HgZnSe₂ in Pmn2₁ was studied in r2SCAN+rVV10 shifted to the HSE06 gap, where its refractive index for 589 nm light polarised parallel to the a-axis equals 2.84, its refractive index at 589 nm for light polarized along b equals 3.00 and its n (E ∥ c, λ = 589 nm) equals 2.91.
CuInSiSe₄ in I-4 was studied in HSE06, where its calculated Eg equals 2.2 eV.
SrNi2Al3 in Cmcm was studied in r2SCAN, where its bulk modulus equals 91 GPa.
Within r2SCAN+U, Na₄Ni₃MnO₈ in C2/m is found to have a μ_0M_s of 0.22 T.
Within r2SCAN+U+rVV10, KMnCl₄ in C2/c is found to have a minimum Mn–Cl interatomic distance of 2.28 Å and a minimum K–Cl interatomic distance of 3.07 Å.
Within r2SCAN, SrYZn₂ in P4/mmm is found to have a spectral width of the indefinite-permittivity range of 0.00 eV and a mean imaginary part of the interband dielectric function from 800 to 2500 nm of 26.
Within r2SCAN, Ba₂CuTeO₆ in I4/mmm is found to have a magnitude of e²qQ/h at the Cu site of 87.9 MHz, a Cu NQR frequency ν_NQR (highest line) of 43.9 MHz, a principal EFG component Vzz at the Te site of -12.6 ×10²¹ V/m² and a Te-site field-gradient asymmetry parameter of 0.00.
Within r2SCAN, LaAu₈Zn₄ in I4/mmm is found to have a N(EF) including spin-orbit coupling of 0.32 per eV per atom.
Within r2SCAN, CePaN2 in R-3m is found to have a λ_dip (reflectance) of 480 nm and a R at the reflectance dip of 24 %.
Within r2SCAN+U+rVV10, TlSrTiBr6 in Cc is found to have a size of the spin moment per titanium atom with spin-orbit interaction included of 0.88 Bohr magnetons and a net μ_spin (SOC) of 1.00 μB per formula unit.
SrMgAgAl₂ in Imm2 was studied in r2SCAN, where its second-order elastic constant C44 equals 33.1 GPa, its second-order elastic constant C55 equals 31.1 GPa and its second-order elastic constant C66 equals 27.4 GPa.
ferropseudobrookite (FeTi₂O₅) was studied in r2SCAN+U, where its Bader volume averaged over Fe sites equals 10.1 Å3, its Bader volume averaged over Ti sites equals 7.0 Å3 and its Bader volume averaged over O sites equals 13.8 Å3.
Tm₃Ru in Pnma was studied in r2SCAN, where its formation enthalpy equals -0.4 eV atom⁻¹.
Within r2SCAN, HfRhPdCu in F-43m is found to have a N(EF) including spin-orbit coupling of 0.44 per eV per atom.
LaMgPd₄Sn₂ in R-3m was studied in r2SCAN, where its La 5d orbital occupancy per atom equals 2.0, its lanthanum 5d band centre (filled states only, Fermi level at zero) equals -2.12 eV, its La 4f orbital occupancy per atom equals 0.2, its lanthanum 4f band centre (filled states only, Fermi level at zero) equals -1.92 eV, its Pd 4d orbital occupancy per atom equals 9.4 and its palladium 4d band centre (filled states only, Fermi level at zero) equals -3.28 eV.
Within r2SCAN+rVV10, Cs₄OsH₆ in Im-3m is found to have a μ_0M_s of 0.018 T and a P(EF) of -71 %.
Within HSE06, Mg₂HfZrN₄ in P2/m is found to have a calculated minimum vertical gap between the valence and conduction bands of 2.10 eV, a calculated band gap in the presence of spin-orbit coupling of 2.05 eV and a calculated Eg^dir (with SOC) of 2.06 eV.
Within r2SCAN, FeSiP₆ in C2/m is found to have a 3d-projected local density of states at the Fermi level per eV per iron atom of 0.046, a 3p-projected local density of states at the Fermi level per eV per silicon atom of 0.001 and a 3p-projected local density of states at the Fermi level per eV per phosphorus atom of 0.017.
Within r2SCAN+rVV10, RbLaMgBr₆ in P-31c is found to have a principal EFG component Vzz at the Rb site of -0.49 ×10²¹ V/m², a Rb-site field-gradient asymmetry parameter of 0.00, a magnitude of e²qQ/h at the Rb site of 1.59 MHz, a Rb NQR frequency ν_NQR (highest line) of 0.795 MHz, a principal EFG component Vzz at the La site of 3.30 ×10²¹ V/m² and a La-site field-gradient asymmetry parameter of 0.00.
Within r2SCAN+rVV10, La₆TcI₁₀ in P-1 is found to have a Bader volume averaged over La sites of 24.9 Å3, a Bader volume averaged over Tc sites of 36.5 Å3 and a Bader volume averaged over I sites of 51.3 Å3.
Within r2SCAN+rVV10, Ag₃AsSe₄ in P-43m is found to have a CIELAB lightness L* of 59, a CIELAB red-green coordinate a* of -3, a b* value of -1 and a CIELAB chroma of 3.
Ti₃V₂As₃ in P6₃/mcm was studied in r2SCAN, where its formation enthalpy equals -0.8 eV atom⁻¹.
B2 AuZn in Pm-3m was studied in r2SCAN, where its reflectance at a wavelength of 450 nm equals 66 %, its reflectance at a wavelength of 550 nm equals 65 %, its reflectance at a wavelength of 633 nm equals 69 % and its reflectance at a wavelength of 650 nm equals 73 %.
Within r2SCAN+rVV10, spinel ZnSc₂Te₄ is found to have an avg. Bader charge (Zn) of 0.65 e, an avg. Bader charge (Sc) of 1.70 e and an avg. Bader charge (Te) of -1.01 e.